DFT results

Calculations on LiAlS2 (I-42d) with r2SCAN+D3(BJ) yield a calculated smallest direct gap of 4.035 eV.
With HSE06 hybrid DFT, we obtain for Mn₄Co₃Ni (P4/mmm) (remark: doubtful: the cell isn't fully relaxed) a volume of 12.9 Å³/atom.
Calculations on AuInSTe (I2₁2₁2₁) with MACE-MPA-0+D3(BJ) (machine-learned potential) yield an energy of formation of -0.22 eV/atom.
With DFT (PBEsol), we obtain for Zn₆MgS₆Se (R3m) a bulk modulus of 73 GPa.